First-principles data

wurtzite GaN (P63mc, hexagonal), Sb atom occupying a Ga lattice site, charge +1, spin 1/2, about C3v symmetry, nucleus: Sb with 4 N at 2.07 to 2.12 Å, part of the defect, 2.12 Å from the atom with the most spin
functional: DD-PBE0 on HSE06 geometries
remark: the isotropic part lacks core polarization
isotropic ¹²¹Sb hyperfine coupling a: 9708 MHz
axial ¹²¹Sb hyperfine coupling b (A∥ = a + 2b): -4.32 MHz

all-amorphous Al2O3-on-InGaZn4O7 stack, Al atom (bonded to 4 O at 1.74 to 1.96 Å; 1.7 Å from the defect's centre; 3.4 Å into the amorphous Al2O3 from the interface) at an O vacancy (charge 0; 5.1 Å into the amorphous Al2O3 from the interface) in a stack
functional: HSE06 ΔSCF
remark: atoms' shifts narrowly missed their lab check; one small model of the interface; the frozen core made Al's shifts 12% off in test molecules
core-level Al 2p binding-energy shift (relative to the mean line inside the amorphous Al2O3 without the defect): -1.02 eV

antipolar o-ZrO2 (100) film (Pbca, freestanding, 6 cation layers thick), indexed on a 10.1 × 5.3 × 5.1 Å cell, with 1 × (3 O replaced by 2 N) on each face per 27 Å² cell
functional: one-shot HSE06 on r²SCAN+rVV10 orbitals and geometries
remark: not checked against measurements
surface energy (mean of both faces, relative to the crystal and free NH3 and H2O at 0 K): 4.4 J/m2
energy relative to the bulk monoclinic (P21/c) phase and free NH3 and H2O at 0 K: 1291.8 meV per cation
energy of the crystal that it was cut from relative to the bulk monoclinic (P21/c) phase: 54.5 meV per cation
energy change from the bare film (per 3 O replaced by 2 N, taking up NH3 and giving off H2O, negative if favorable): 4.492 eV
change in ionisation energy from the bare film (from the bulk band edge, mean of both faces): -1.64 eV

single Bi atom on freestanding monolayer 1H-WS2 with a V_W defect
functional: RPBE on r²SCAN+rVV10 geometries
remark: not checked against measurements; leaving the opening costs more
barrier to pass through the sheet from its deepest site: 1.93 eV

gas-phase reaction TaEt3 → TaEt2 + Et
functional: ωB97M(2)//PBE0-D3(BJ)
remark: a ground state's spin is unsure
bond dissociation enthalpy at 298 K: 279.2 kJ/mol

monoclinic HfO2 (P21/c, monoclinic), F interstitial defect paired with a F atom occupying an O lattice site, charge +1, spin 1/2, on the O site with 3 Hf at a mean 2.08 Å, about C1 symmetry, nucleus: Hf with 7 O at 2.05 to 2.24 Å, 3.06 Å from the atom with the most spin
functional: HSE06
remark: a lower, rearranged state exists
net spin on the atom (in its Voronoi cell): -0.006 electrons
net d spin on the atom (in its PAW sphere): -0.005 electrons

wurtzite ZnO with Na on 4.17% of the cation sites and compensating vacancies on 2.08% of the O sites, stress-free, one quasi-random Zn46Na2O47 cell, single domain
functional: r²SCAN+rVV10
clamped-ion piezoelectric constant e33: -0.60 C/m²
internal-strain part of the piezoelectric constant e33: 1.92 C/m²
clamped-ion elastic constant C33: 291 GPa

amorphous InGaZnO4 (cooled at 270 K/ps), Ga atom (bonded to 4 O; 3.11 Å from the defect) at an O vacancy holding one H (charge -1; as H on metal; the missing O was bonded to 2 In, 1 Ga and 1 Zn; nearest metals Zn at 1.8 Å, In at 1.8 Å, Ga at 1.9 Å, In at 2.7 Å and Ga at 3.3 Å)
functional: LAK on r²SCAN geometries
remark: such values missed their lab check; a learned potential made the glass; it may ionize in a larger cell; metals trap two of the electrons, and in HSE06 such forms are almost never as stable as charge +1; includes a lasting rearrangement of the glass
quadrupole coupling C_Q of ⁷¹Ga: -13.6 MHz

Pca2_1 Hf0.5Zr0.5O2 (101) slab in vacuum (6 cation layers), polar axis c, Hf and Zr in alternate planes, with 3 H2O taken up on each face and 1 × (H⁺ taken off on the positive face and H⁺ added on the negative face) per 37 Å² cell
functional: r²SCAN+rVV10
remark: not checked against measurements
surface stress along the cell's 5.04 Å edge (positive if tensile): -0.13 N/m
surface stress perpendicular to the cell's 5.04 Å edge (positive if tensile): 0.20 N/m
magnitude of the shear surface stress along the cell's 5.04 Å edge: 0.68 N/m

wurtzite AlN, C interstitial defect, net spin 1 μB at charge +1 and 2 μB at charge 0
functional: HSE06
remark: the spin is unsure; such barriers missed their lab check, and real ones can be far lower
classical capture barrier from the configuration-coordinate curves (electron capture at charge +1): 1.58 eV
Marcus capture barrier (electron capture at charge +1): 0.68 eV
Marcus capture barrier (hole capture at charge 0): 0.71 eV

(Li, Sc)-codoped w-ZnO with Li on 4.17% and Sc on 4.17% of cation sites, stress-free, one quasi-random Zn44Li2Sc2O48 cell
functional: r²SCAN+rVV10
density: 5.527 g/cm³
effective polar phonon frequency (perpendicular to c): 407 cm-1
effective polar phonon frequency (along c): 377 cm-1

Ge(100)-(2×1) with coadsorbed SH and H (one pair per dimer, all SH along one edge of the dimer row), band of the S-H stretch of SH bonded to Ge (4 modes per cell), 1.3 nm² cell
functional: PBEsol
mean length of the stretching bonds: 1.364 Å

fcc Rh, Ag–vacancy pair, in the lowest form on its migration path
functional: r2SCAN
remark: the same calculation in PBEsol missed its lab check
lowest principal value of the elastic dipole (positive if it expands the crystal): -4.3 eV
middle principal value of the elastic dipole (positive if it expands the crystal): -2.7 eV
highest principal value of the elastic dipole (positive if it expands the crystal): -1.8 eV

gas-phase reaction SnH3(NEtMe) → SnH2 + HNEtMe
functional: transition-state theory on ωB97M(2)//PBE0-D3(BJ)
remark: not checked against measurements
log10 of the high-pressure rate constant in s⁻¹ (200 °C): -7.6
log10 of the high-pressure rate constant in s⁻¹ (300 °C): -3.9
log10 of the high-pressure rate constant in s⁻¹ (400 °C): -1.4

interstitial H in non-crystalline In-Ga oxide of metal ratio In:Ga = 2:1, Fermi level at the conduction band minimum, against ½H2
functional: HSE06 (relaxed in HSE06)
remark: a learned potential made the glass; not checked against measurements
standard deviation over sites of the formation energy (charge +1): 0.23 eV
standard deviation over sites of the formation energy (charge -1, counting only the hydride at -1): 0.31 eV

(0001) surface of fluorinated α-Al2O3, 15.3 F atoms/nm², reaction Al* + F* + HCOOH(g) → Al(HCOO)* + HF(g) at a top Al atom (originally bonded to 3 O and 3 F), 1.37 nm² cell
functional: rev-vdW-DF2//r²SCAN+rVV10
remark: not checked against measurements
reaction energy of the ligand's uptake: 0.61 eV

added Li atom in a-ZnSnO3, charge +1, mean over cells
functional: PBEsol on r²SCAN geometries
remark: not checked against measurements; a learned potential made the glass
barrier to migrate 10 Å from its lowest site: 1.43 eV

thermal ALD of Ru on Ru(0001) from Ru(cymene)(chd), then H2O, doses: 10 Pa for 2 s then 100 Pa for 10 s, with 5 s purges, chd: 1,3-cyclohexadiene, cymene: p-cymene
functional: a mean-field microkinetic model on rev-vdW-DF2 (worse than guessing on published processes)
remark: this model missed its lab check; the model has no sink for the precursor's carbon, so any that stays limits growth; self-limited growth
net Ru growth per cycle (400 °C): 1.5 atoms/nm²

the gas-phase reaction Al(CH3O)Cl2 → Al(CH3O)Cl + Cl
functional: PBE0-D3(BJ)
remark: not checked against measurements
reaction enthalpy at 298 K: 475.5 kJ/mol
reaction entropy at 298 K and 1 bar: 134 J/(mol K)

4H-SiC, B interstitial defect, 4H polytype, charge +2, spin 1/2, about C3v symmetry, nucleus: Si with 4 C at 1.87 to 2.02 Å, 3.67 Å from the atom with the most spin, mean of 3 alike
functional: HSE06
net spin on the atom (in its Voronoi cell): 0.018 electrons
net s spin on the atom (in its PAW sphere): 0.003 electrons
net p spin on the atom (in its PAW sphere): 0.006 electrons
net d spin on the atom (in its PAW sphere): 0.002 electrons

CF/W(110), clean surface, coverage 0.88 per nm², intact
functional: r²SCAN+rVV10
deformation energy of the surface: 0.18 eV
deformation energy of the adsorbate: 0.13 eV
interaction energy of the deformed adsorbate and surface: -6.11 eV
nonlocal dispersion term of the adsorption energy: -0.18 eV
zero-point energy change on adsorption: 0.08 eV
highest harmonic wavenumber of the adsorbate: 1059 cm-1

beta-Ga2O3 (C2/m, monoclinic), Si atom occupying a Ga lattice site paired with an Al atom occupying a Ga lattice site, charge +1, on the Ga site with 6 O at 1.94 to 2.07 Å and the Ga site with 4 O at 1.84 to 1.87 Å, atom: Si with 4 O at 1.65 to 1.66 Å, part of the defect
functional: HSE06 ΔSCF on r²SCAN geometries
remark: such values missed their lab check; the frozen core may make Si's shifts 10 to 20% too large
core-level Si 2p binding-energy shift (relative to Si on Ga's site at charge +1): 0.00 eV

alpha-AlF3 (R-3c, rhombohedral), Cl interstitial defect, with the pure elements as reservoirs
functional: rev-vdW-DF2 with HSE06 band edges
remark: a lower state may be missing; the guest may have taken a host atom's site; not checked against measurements
formation energy with Fermi level in mid gap: 4.57 eV
most stable charge with Fermi level in mid gap: -1 e

reaction MoCp(CO)2(NO)* → Mo(CO)2(NO)* + (Cp)* on Mo(321)
functional: optB88-vdW//rev-vdW-DF2
remark: the same calculation in rev-vdW-DF2 missed its lab check; it probably has a faster way to split; only an estimate, as no saddle converged; further bonds break past the saddle
activation barrier from the adsorbed reactant: 1.35 eV
energy of the transition state relative to the gas-phase reactant: -4.72 eV